First-principles data

formula; space group; case; theory; remark; result
gaseous Zr(SiH3)Cl3⁺; -; doublet, cation of: trichloro(silyl)zirconium; ωB97X-D3(BJ); -; "zero-point vibrational energy 0.757 eV; minimum harmonic frequency ω_min 41 cm⁻¹; harmonic wavenumber of the highest-frequency mode 2337 cm⁻¹"
the gas-phase dissociative ionization e⁻ + As(NCO)3 → As(NCO)2⁺ + NCO + 2 e⁻; -; -; PBE0-D3(BJ)//ωB97X-D3(BJ); not checked against measurements; reaction threshold energy from thermochemistry at 0 K 11.35 eV
gaseous TaCl; -; name: tantalum monochloride; ωB97M-V//ωB97X-D3(BJ); a ground state's spin is unsure; electronic energy difference E(quintet) − E(triplet) 0.30 eV
rhombohedral MoS2; -; As interstitial; HSE; "a lower state may be missing; this method missed its lab check"; "(-/+) defect level above the top of the valence band 0.52 eV; (-/+) defect level below the bottom of the conduction band 0.82 eV"
short-circuited CoSi2/o-HfO2/CoSi2 heterostructure (polar Pca2_1 phase, Si-terminated electrodes, all layers (111)-oriented); -; 6 cation planes thick, fluorite-type CoSi2 strained to fit the film, abrupt single-domain model, polarization counted from cubic fluorite, at the interface that the polarization points away from; r2SCAN+rVV10; "not checked against measurements; the electrode is strained by up to 5.3%"; "areal density of Hf(film)–Co(electrode) contacts 4.5 per nm²; shortest Hf(film)–Co(electrode) distance 3.14 Å; mean contact distance between the film's hafnium and the electrode's cobalt atoms 3.24 Å"
cubic AgLi2Sn; F-43m, No. 216; -; GGA-PBEsol; not checked against measurements; "AFS (sum of spin-up and spin-down) 25.6 Å⁻²; average carrier speed at the Fermi level 10.6 ×10⁵ m/s; DOS at EF 0.261 states/(eV atom)"
rutile TiO2 with 1 Si for Ti in 16 formula units; -; stress-free, space group Fmmm, the ideal rutile cell's axes a ≤ b, single domain at 0 K and fixed strain; r2SCAN+rVV10 with PBEsol's Born charges and ε∞; "this method missed its lab check; functionals disagree on whether it's polar; undoped rutile TiO2 comes out much too soft"; "differential permittivity along c averaged over fields from −1 to +1 MV/cm 211; polarization change ΔP along c under an applied field of 1 MV/cm 18.63 μC/cm2; energy storage density at 1 MV/cm along c 7.86 J/cm³"
clean Si(001)-2×1, strained by +1.5% in its plane; -; "reaction SiH2Cl2(g) → SiH2Cl* + Cl* (dissociative adsorption; the two halves go to the two atoms of one dimer) at whichever two nearby dimer atoms give the lowest path (bare Si and bare Si), 2.44 nm² cell"; transition-state theory on r2SCAN+rVV10; "this method missed its lab check on barriers; a barrierless path may exist"; "log10 of the gas-surface reaction rate in s⁻¹ per free site at a reactant gas pressure of 1 Torr and 400 °C 2.8; log10 of the gas-surface reaction rate in s⁻¹ per free site at a reactant gas pressure of 1 Torr and 600 °C 2.5; log10 of the gas-surface reaction rate in s⁻¹ per free site at a reactant gas pressure of 1 Torr and 800 °C 2.4; log10 of the gas-surface reaction rate in s⁻¹ per free site at a reactant gas pressure of 1 Torr and 1000 °C 2.3; log10 k_ads→TS (k in s⁻¹) at 400 °C 11.0; log10 k_ads→TS (k in s⁻¹) at 600 °C 11.2"
a free-standing (111) film of 2 cation layers cut from polar orthorhombic (Pca21) ZrO2; -; polar axis c, in-plane lattice relaxed, with areas as cut, bare, faces named by its polarization as cut; r2SCAN+rVV10; "not checked against measurements; the film left that phase as it relaxed, and what it became depends on the search; the k-mesh can miss a band edge"; "IP of the P+ surface 7.46 eV; ionization energy (IE) at the face with negative polarization charge 7.81 eV; electron affinity of the positive polar surface 2.84 eV; χ (P⁻ surface) 3.19 eV; calculated energy band gap (counting any surface states) 4.62 eV"
the reaction Al(C2H5)Br2* → AlBr2* + C2H5* on Al-terminated γ-TiAl(110); -; -; r2SCAN+rVV10//rev-vdW-DF2; "this method puts whole depositions too far uphill; the slab's lower magnetic state isn't used"; ΔE_rxn (species adsorbed separately) 0.26 eV
4H polytype of LaInO3; -; fully relaxed, space group P31c; r2SCAN+rVV10; "not checked against measurements; the 4H hexagonal cell is probably only metastable; the 4H hexagonal cell's phonons weren't tested"; "mean distance between lanthanum and its coordinating neighbours 2.451 Å; CN_eff(La) 5.7; mean distance between indium and its coordinating neighbours 2.174 Å; CN_eff(In) 5.8"
amorphous 1:3:6 indium-gallium-zinc oxide; -; "In atom (neighbours O at 2.17, 2.17, 2.19, 2.21, 2.21 and 2.24 Å; nearest metal Zn at 2.97 Å), defect-free quenched configuration #1"; HSE06 ΔSCF on r2SCAN geometries; "not checked against measurements; a learned potential made the glass"; In 3d BE shift vs. mean In BE of the defect-free film -0.16 eV
the aqueous cleavage of the Hf-O bond of Hf(OH)3-OHf(OH)3 (a cluster model of HfO2) by NH2OH (by its O); -; 3 further explicit waters, etchant at 1 mol/L, a path on which the metal first binds the new group; LC-ωPBE-D3(BJ)/SMD//B3LYP-D4; "this method missed its lab check; the metal has fewer neighbors than in many solids, so may react far more easily than its film; the metal may hold too few waters; ωB97M-V's barriers on metals are below measured ones; forms with a further bridge, which can be much lower, were left out"; "Δ‡G at 25 °C (greatest increase from the reactants or any preceding local minimum, counting those off the path) 75.0 kJ/mol; log10 of the pseudo-first-order Eyring rate constant per bond in s⁻¹ at 25 °C and 1 mol/L etchant -0.4"
cubic Ag; Fm-3m, No. 225; substitutional Ga on the Ag site at the (111) intrinsic stacking fault; RPBE on rescaled r2SCAN geometries (VASP); not checked against measurements; segregation energy at the site closest to the fault plane (negative = bound) -0.011 eV
gas-phase dissociative electron attachment e⁻ + Si(CH2Ph)(OMe)3 → Si(CH2Ph)(OMe)2 + OCH3⁻; -; -; ωB97M-V//ωB97X-D3(BJ); not checked against measurements; reaction threshold energy from thermochemistry at 0 K 3.81 eV
reaction B2* → 2 B* on Al-terminated Al3Ti(110); -; -; harmonic transition-state theory on optB88-vdW//rev-vdW-DF2; "the same calculation in rev-vdW-DF2 missed its lab check on barriers; the saddle has no imaginary mode on a rigid slab; a lower path, on which other bonds change too, may exist"; "log₁₀ of the forward rate constant kf (s⁻¹) at 200 °C -10.0; log₁₀ of the forward rate constant kf (s⁻¹) at 300 °C -5.9; log₁₀ of the forward rate constant kf (s⁻¹) at 400 °C -3.0"
amorphous 4:1:1 indium-gallium-zinc oxide; -; O atom (bonded to 2 In and 1 Ga at 1.85 to 2.17 Å), defect-free quenched configuration #4; r²SCAN; "such values missed their lab check; a learned potential made the glass"; "¹⁷O NMR quadrupolar coupling parameter C_Q 5.10 MHz; electric-field-gradient (EFG) asymmetry η 0.68"
Hf0.5Zr0.5O2 (polar orthorhombic, No. 29) doped with Y and Ta on 3.12% and 3.12% of the cation sites respectively; -; all stresses relaxed to zero, one SQS model Hf15Zr15YTaO64, homogeneous (not domain-wall) switching with polar and spacer layers swapped; DFT-LDA; not checked against measurements; "reaction energy of polarization switching, E_final − E_initial, without dopant rearrangement -0.3 meV per formula unit; Psp (half the switching charge along c) 56.3 μC/cm2"
H at an interstitial site in amorphous In-Ga-Zn oxide (In:Ga:Zn = 2:3:1 at. ratio); -; N = 174 atoms, sample 3; HISS + transition-state theory with r2SCAN prefactors; "a learned potential made the glass; the activation energy is too high, to judge by measurements; the highest saddle's energy is only estimated"; "log10 of the defect diffusion coefficient in cm²/s for charge state +1 at 100 °C -17.8; log10 of the defect diffusion coefficient in cm²/s for charge state +1 at 200 °C -14.3; log10 of the defect diffusion coefficient in cm²/s for charge state +1 at 300 °C -12.0; log10 of the defect diffusion coefficient in cm²/s for charge state +1 at 400 °C -10.4"
gaseous IrS2⁻; -; singlet, anion of: iridium disulfide; B2GP-PLYP-D3(BJ)//ωB97X-D3(BJ); -; S–T gap E_triplet − E_singlet (without ZPVE) 0.78 eV
hexagonal Zr; P63/mmc, No. 194; Ag solute; PBEsol on r2SCAN geometries; the same calculation in r2SCAN missed its lab check; equilibrium activation enthalpy of interstitial diffusion, with its most stable site as the zero of energy 2.50 eV
beta-N4Si3; P63/m, No. 176; Sb atom occupying a N lattice site, N site type: 3 × Si at mean 1.74 Å, spin polarization 0 μB at q = +4 and 1 μB at q = +3; DD-r2SCAN; "it has rearranged away from the named sites; an unsure charge correction; such values missed their lab check"; emission bandwidth at 0 K for electron capture by a center of charge +4 0.52 eV
monoclinic GaInO4Zn; P2/m, No. 10; F interstitial adjacent to an Al atom occupying a Zn lattice site, Ga and Zn ordered in rows, charge 0, atom: Al with 5 O at 1.79 to 2.15 Å and 1 F at 1.83 Å, part of the defect; r²SCAN; -; Al Bader charge q (ground state) 2.53 e
gas-phase reaction CH3NH2 → CH2NH + H2; -; -; RPBE//PBE0-D3(BJ); not checked against measurements; enthalpy of reaction at 298 K 95.3 kJ/mol
gaseous GaMe3; -; name: trimethylgallium (TMGa); ωB97M-V without VV10//ωB97X-D3(BJ); -; electric dipole moment 0.01 D
reaction Zr(N(CH3)2)(Cp)* → Zr(N(CH3)2)* + (Cp)* on Si-terminated ZrSi2(021) (axes c < a < b); -; -; RPBE//rev-vdW-DF2; "the barrier may be too low, as DFT didn't follow the whole path; a much lower path may exist"; energy barrier for the surface reaction from the adsorbed initial state 1.35 eV
O-site N in amorphous Ga-Zn mixed oxide ([Ga]:[Zn] = 1:5); -; threefold O site in the pristine host, with Ga at 1.81 Å and Zn at 1.86 and 1.92 Å; HSE06 (relaxed in HSE06); "a learned potential made the glass; not checked against measurements, and a related check on crystals missed; the RPA puts such levels lower in energy; one site in one model; includes a lasting rearrangement of the glass"; (-/+) defect level below the bottom of the conduction band 0.53 eV
Mo(C6H6)2 on dehydrated amorphous SiO2 with strained, exposed Si and 1.4 free OH/nm²; -; undissociated, 0.69 molecules/nm²; r2SCAN+rVV10; "one small patch, and a learned potential made the glass; the surface is metastable, as it has a lower form"; "net Bader charge of the adsorbate 0.58 e; vacuum level shift upon adsorption -1.57 eV"
Co(CO)(NO) adsorbed on Al/Co-terminated CoAl(110); -; -; rev-vdW-DF2; -; "carbon–oxygen bond length in the adsorbate 1.25 Å; cobalt–nitrogen bond length in the adsorbate 1.74 Å; nitrogen–oxygen bond length in the adsorbate 1.21 Å"
bond-breaking step CH3OH* → CH3O* + H* on fluorine-precovered molybdenum (110), 10.7 F nm⁻²; -; 1.12 nm² of surface per periodic cell; rev-vdW-DF2; "not checked against measurements; the layer rearranges into a lower form than its reference; the layer has a lower arrangement that the search missed"; ΔE_rxn (species adsorbed separately) -1.25 eV
HfO2-covered Si(001); -; "O atom (bonded to 2 Si at 1.62 to 1.70 Å with an angle of 165°; 1.7 Å from the defect's centre; 0.1 Å into the Si from the interface) at a Si dangling bond (backed by two Si and one O) (charge -1; 0.3 Å into the Si from the interface) in a stack"; HSE06 ΔSCF; "atoms' shifts narrowly missed their lab check; one small model of the interface"; EB(O 1s, with defect) − EB(O 1s, same atom without defect) -0.92 eV
elementary step CH2CC* + O* → CHCC* + OH* on Co(0001); -; -; harmonic transition-state theory on RPBE//rev-vdW-DF2; -; "log10 of the forward rate constant in s⁻¹ at 200 °C, per site at unit coverages -0.2; log10 of the forward rate constant in s⁻¹ at 300 °C, per site at unit coverages 2.1; log10 of the forward rate constant in s⁻¹ at 400 °C, per site at unit coverages 3.7; log10 of the site-normalized backward rate constant in s⁻¹ at unit coverages, 300 °C 6.7"